We ran DFT-PBEsol on the Σ7 (321)[-111] symmetric tilt grain boundary in fcc Ag (remark: the same calculation in r2SCAN missed its lab check) and found that its interfacial energy of the grain boundary is 0.647 J m⁻².
We ran RPBE on the asymmetric 35.4° grain boundary (1 -4 1)/(-11 -4 5) (Σ27) in CsCl-type RhAl (remark: not checked against measurements) and found that its specific grain boundary energy is 1.49 J m⁻².
When the Σ9 (110) twist grain boundary in bcc Nb is calculated with DFT-PBEsol (remark: the same calculation in r2SCAN missed its lab check), the interfacial energy of the grain boundary is 0.610 J m⁻².
We ran RPBE on the Σ13 (52-70)[0001] symmetric tilt grain boundary in hcp Ru (remark: the same calculation in r2SCAN missed its lab check) and found that its interfacial energy of the grain boundary is 1.816 J m⁻².
We ran DFT-r2SCAN on an asymmetric 60° GB with boundary planes (9̄ 3 4) and (5̄ 1̄ 20) in WSi₂ with the C11b structure (remark: not checked against measurements) and found that its specific grain boundary energy is 1.66 J m⁻².
We ran DFT-r2SCAN on the (21-31) twin boundary in hcp Re (remark: this method missed its lab check) and found that its specific grain boundary energy is 1.663 J m⁻² and its area-normalised excess volume is 0.17 Å.
We ran DFT-r2SCAN on the Σ3 (11-1)/(-1-15)[1-10] asymmetric tilt grain boundary in diamond-cubic Si (remark: not checked against measurements; a lower structure may exist) and found that its interfacial energy of the grain boundary is 0.721 J m⁻² and its excess volume normalized by grain boundary area is 0.37 Å.
When the (50-52) twin boundary in WC-type TaN is calculated with DFT-r2SCAN (remark: not checked against measurements; a lower structure may exist), the specific grain boundary energy is 2.872 J m⁻² and the area-normalised excess volume is 0.64 Å.
When the asymmetric 43.2° grain boundary (5 -8 4)/(-10 -2 1) (Σ35) in L12 Al3Lu is calculated with RPBE (remark: not checked against measurements), the specific grain boundary energy is 0.79 J m⁻².
When the Σ11 (332)[1-10] symmetric tilt grain boundary in CsCl-type RuAl is calculated with DFT-r2SCAN (remark: not checked against measurements), the specific grain boundary energy is 1.293 J m⁻² and the area-normalised excess volume is 0.24 Å.
When the (31-42) twin boundary in WC-type MoP is calculated with RPBE (remark: not checked against measurements), the interfacial energy of the grain boundary is 1.719 J m⁻².
We ran DFT-PBEsol on the Σ21 (4-21)[11-2] symmetric tilt grain boundary in rock-salt TaC (remark: not checked against measurements) and found that its interfacial energy of the grain boundary is 2.723 J m⁻².